Simulation summary

PBE+D3(BJ) predicts that bismuthinite (Bi2S3) [Pnma] (-1.2% biaxial strain in the (001) plane) has an energy relative to the unstrained cell of 2.094 meV/atom and a mean in-plane stress, positive in tension of -1.072 GPa. optB88-vdW predicts that K₂Sr₃La₂O₇ [Immm] (uniaxially strained by -1.2% along [100]) has an energy relative to the unstrained cell of 1.060 meV/atom and a uniaxial stress, positive in tension of -1.514 GPa.